formula  case  theory  fluorine-carbon distance in the transition-state geometry, for the bond that breaks [Å]  lower bound on the barrier's imaginary frequency along the reaction coordinate at the transition state [cm-1]
bare W(110)  etch step CH3F(g) → CH3 (on 3 W) + F (on 1 W) (CH3F breaking its C-F bond), 1.13 nm² cell  r2SCAN+rVV10  1.90  636
bare monoclinic WO3(001)  etch step CF4(g) → CF3 (on 1 O) + F (on 1 W) (CF4 breaking its C-F bond), 1.08 nm² cell  r2SCAN+rVV10  2.39  176